Calculated properties

* amorphous InGaZnO4 of low density (5.53 g/cm³), Ga atom (bonded to 4 O; 2.96 Å from the defect) at an O vacancy (charge +2; the missing O was bonded to 2 In, 1 Ga and 1 Zn; nearest metals Zn at 2.2 Å, In at 2.5 Å, In at 2.6 Å, Ga at 3.0 Å and Ga at 3.3 Å): LAK on r²SCAN geometries (remark: such values missed their lab check; a learned potential made the glass; includes a lasting rearrangement of the glass; the sign means little, as η is near 1) ⁷¹Ga quadrupolar coupling constant C_Q 12.7 MHz